DFT results

With PBEsol, we obtain for KTlPdCl3Br [No. 6] a static dielectric constant of 8.7.
With PBEsol, we obtain for ordered Al0.5Ga0.5TaO4 [No. 8] a static dielectric constant of 12.6.
With r²SCAN, we obtain for rhombohedral aluminium carbide (shear strain of +2.25% between the [1-100] and [0001] directions) a static dielectric constant of 16.0.
Calculations on Rb3InH6 [No. 225] with r²SCAN yield a static dielectric constant of 14.9.
With r²SCAN, we obtain for Hf2ZrSeS5 [No. 8] a static dielectric constant of 32.0.
Calculations on Ca2ZnO2Br2 [No. 12] with r2SCAN+D3(BJ)-ATM yield a static dielectric constant of 12.8.
With PBEsol, we obtain for Cd2Zn3S2Se3 [Imm2] (-2.25% uniaxial strain along [010], other dimensions held) (remark: doubtful) a static dielectric constant of 10.1.
Calculations on ordered Zn0.5Cd0.5Se0.25Te0.75 [No. 5] with PBEsol (remark: doubtful) yield a static dielectric constant of 11.8.
Calculations on Sr2Al2Si2PN5 [P1] with PBEsol yield a static dielectric constant of 14.6.
Calculations on Hg2SiTe4 [I-42m] with PBEsol (remark: doubtful) yield a static dielectric constant of 17.7.
Calculations on Ga2TaBiO8 [No. 65] (in the Ga2TaSbO8 lattice) with r²SCAN (remark: doubtful) yield a static dielectric constant of 20.6.
Calculations on BaSnTeO6 [No. 188] with PBEsol yield a static dielectric constant of 9.5.
Experiment gives unstrained ZnGeP2 (chalcopyrite, I-42d) a static permittivity of 11.48. Calculations on chalcopyrite ZnGeP2 [I-42d] (+1% biaxial strain in the (110) plane) with PBEsol (remark: doubtful) yield a static dielectric constant of 14.1.
In the lab, MgO (phase not stated) shows a static permittivity of 9.8 (single crystal, 80 K, at 8 GHz). With PBEsol, we obtain for magnesia (MgO) [No. 87] a static dielectric constant of 5.1.
Calculations on LiTaIrAl [No. 216] (+3% equibiaxial strain in (001)) with PBEsol (remark: doubtful) yield a static dielectric constant of 35.4.
Calculations on Ba2AlO3Cl [P4/nmm] with r2SCAN+D3(BJ) yield a static dielectric constant of 14.3.